DFT results

- Ti2GeO2 (space group P63/m): r2SCAN formation energy -2.1 eV atom⁻¹
- BaSrFeWO6 (space group Cm): r²SCAN+U maximum atomic magnetic moment μ_max 3.45 μB, μ_0M_s 0.00 T, lowest energy among non-FM spin configurations, referenced to FM -10 meV per magnetic atom
- YFeScCrN4 (space group Cmc21): r2SCAN total magnetic moment per atom 0.0 Bohr magnetons per atom
- Pd2Au2MoTe5 (space group P312): r²SCAN+rVV10 theoretical density 9.31 g/cm3, E_hull (compound itself excluded from the hull) 123 meV atom⁻¹, cohesive energy 3.65 eV atom⁻¹, density of states at the Fermi level 0.43 per eV per atom